Simulation summary

Within r²SCAN ΔSCF on r²SCAN+rVV10 geometries, a surface In atom (bonded to 4 O, and to O of the adsorbate; 1.1 Å below the adsorbate-free surface's top heavy atom) beside reacted acetic acid (split into C2H3O2 (on In and Zn) and H (on O)) on InGaZnO4 (amorphous, bare surface) (adsorbed at a surface density of 0.86 × 10¹⁴ per cm²) (remark: its lab check passed, but had no case like this; one small patch, and a learned potential made the glass; other products may be lower) is found to have an In 3d5/2 binding energy shift relative to the substrate peak of 0.46 eV, an In 3d5/2 CLS in the initial-state approximation, relative to the substrate peak of 0.24 eV and a final-state contribution to the In 3d5/2 core-level shift relative to the substrate peak of 0.22 eV.